GaIn4N5 (space group I-4m2, no. 119) by TM → volume 15 Å³ per atom
KRbAuBr3Cl (space group Pm, no. 6) by SevenNet-l3i5 (machine-learned potential) → volume 38 Å³ per atom
NiAl2 (space group P-3m1, no. 164) by EAM (force field) (remark: doubtful: it relaxed to a cell whose proportions differ from the given one's by over 8%) → volume 15 Å³ per atom
V2MoTe6 (space group C2/m, no. 12) by LDA → volume 24 Å³ per atom
MgTl2ZnF6 (space group Fm-3m, no. 225) by HSE → volume 14 Å³ per atom
AuSn2In (space group I4/mmm) by AM05 → volume 23 Å³ per atom
Ca2BiSb2 (space group Immm), +2.4% biaxial strain in the (100) plane by PBEsol+D3(BJ) → volume 29 Å³ per atom
In2GaAlP4 (space group R3m, no. 160) by PBE0+SOC → volume 23 Å³ per atom
Al8PAs7 (space group R3m, no. 160) by GGA-PBEsol → volume 23 Å³ per atom
RuRh2Pt (space group I-4m2, no. 119), +0.5% [001] uniaxial strain by r²SCAN → volume 14 Å³ per atom
LaNi2Mg (space group R-3m) by r2SCAN+SOC → volume 20 Å³ per atom
MoZnAl2 (space group I4/mmm, no. 139) by GGA-PBEsol → volume 15 Å³ per atom